DFT results

Crystal; Case; Theory; Remark; Result
Co(iPr-amd)2 adsorbed on Co/Si-terminated CoSi(100) precovered with 0.6 iPr-amd per nm²; 1.56 nm² cell, iPr-amd: N,N'-diisopropylacetamidinate; rev-vdW-DF2; an adsorbed state may be short-lived; "net adsorbate charge (Bader partitioning of the electron density) -0.61 e; Δφ on adsorption -0.62 eV; highest adsorbate normal-mode frequency (harmonic approximation) 3127 cm^-1"
CHCH(CH)O_ads on rhodium (100); -; rev-vdW-DF2; -; "net adsorbate charge (Bader partitioning of the electron density) -0.75 e; ΔΦ upon adsorption (1 adsorbate per 1.16 nm²) -0.40 eV; highest adsorbate normal-mode frequency (harmonic approximation) 2997 cm^-1"
SiH2Cl2(ads) on clean Ru(10-10); molecular adsorbate, areal density 1.09 nm⁻²; r2SCAN+rVV10; at best metastable, as a reacted form is lower in r2SCAN+rVV10; "Bader net charge on the adsorbed molecule or its fragments 0.00 e; ΔΦ -1.01 eV"
CH2CH2OH adsorbed on Mo(110) already carrying 2.9 (CH3)3CN adsorbates per square nanometre; surface cell area 1.75 nm²; rev-vdW-DF2; -; "net adsorbate charge (Bader partitioning of the electron density) -0.54 e; Δφ on adsorption -0.29 eV; highest adsorbate normal-mode frequency (harmonic approximation) 3444 cm^-1"